Computed values

three-N-backbonded Ga dangling bond plus OH near the interface between SiO2 and the polar faces of GaN, 0.6 Å deep in GaN, interface 1, Ga-face (0001) GaN/SiO2 by r2SCAN (remark: one site in one model; the passivant also bonds to other atoms; this method missed its lab check) -> relaxed O-H bond length, charge 0 0.974 Å, harmonic O-H bond-stretching frequency, q = 0 3587 1/cm, anharmonic oxygen-hydrogen stretching wavenumber, charge 0 3370 1/cm, harmonic O–²H stretching frequency, charge state 0 2611 1/cm, anharmonically corrected O-D stretch wavenumber for charge state 0 2496 1/cm
an As dangling bond (backed by two Ga and one As) with added OH near the interface of Al2O3 on As-terminated GaAs(001), 1.2 Å into the GaAs from interface 2, the lower As-terminated (001) face of GaAs against Al2O3 by r2SCAN (remark: one site in one model; the passivant doesn't stay bonded at the defect; the defect moves or rebonds away from this site; its depth differs with its charge; this method missed its lab check) -> relaxed O-H bond length, charge -2 1.015 Å, harmonic O-H bond-stretching frequency, q = -2 2723 1/cm, harmonic O–²H stretching frequency, charge state -2 1983 1/cm